DFT results

Task: estimate the r2SCAN+rVV10 result for monoclinic F6 H1 Sb1 (C2/m, monoclinic).
Answer: mean net atomic charge of Sb from Bader analysis 3.39 e, mean net atomic charge of H from Bader analysis 0.76 e and mean net atomic charge of F from Bader analysis -0.69 e

Task: estimate the DFT-r2SCAN result for monoclinic Cr2 Li3 Np1 S6 (C2/m, monoclinic).
Answer: mean net atomic charge of Li from Bader analysis 0.90 e, mean net atomic charge of Cr from Bader analysis 1.40 e, mean net atomic charge of Np from Bader analysis 1.88 e and mean net atomic charge of S from Bader analysis -1.23 e

Task: estimate the DFT-r2SCAN result for orthorhombic Ir1 Mo1 Rh1 V1 (Pmmm, orthorhombic).
Answer: mean net atomic charge of V from Bader analysis 1.14 e, mean net atomic charge of Mo from Bader analysis 0.67 e, mean net atomic charge of Rh from Bader analysis -0.69 e and mean net atomic charge of Ir from Bader analysis -1.12 e

Task: estimate the r2SCAN+rVV10 result for monoclinic Al2 Ba2 P4 Sr1 (C2/m, monoclinic).
Answer: mean net atomic charge of Ba from Bader analysis 1.35 e, mean net atomic charge of Sr from Bader analysis 1.41 e, mean net atomic charge of Al from Bader analysis 2.09 e and mean net atomic charge of P from Bader analysis -2.07 e

Q: What does r2SCAN+U give for monoclinic Fe8 Ga1 O16 Zn3 (Pm, monoclinic)?
A: The mean net atomic charge of Zn from Bader analysis is 1.35 e, the mean net atomic charge of Fe from Bader analysis is 1.86 e, the mean net atomic charge of Ga from Bader analysis is 1.93 e and the mean net atomic charge of O from Bader analysis is -1.30 e.

Q: What does DFT-r2SCAN give for tetragonal Mg1 Pd4 Y3 (P4/mmm, tetragonal)?
A: The mean net atomic charge of Y from Bader analysis is 1.65 e, the mean net atomic charge of Mg from Bader analysis is 1.53 e and the mean net atomic charge of Pd from Bader analysis is -1.62 e.

Task: estimate the DFT-r2SCAN result for monoclinic O24 Ti7 Zr5 (Pc, monoclinic).
Answer: mean net atomic charge of Zr from Bader analysis 2.71 e, mean net atomic charge of Ti from Bader analysis 2.36 e and mean net atomic charge of O from Bader analysis -1.25 e

Q: What does r2SCAN+rVV10 give for orthorhombic ordered Ba2.5Sr2.5Bi3 (Amm2, orthorhombic)?
A: The mean net atomic charge of Ba from Bader analysis is 1.10 e, the mean net atomic charge of Sr from Bader analysis is 1.33 e and the mean net atomic charge of Bi from Bader analysis is -1.93 e.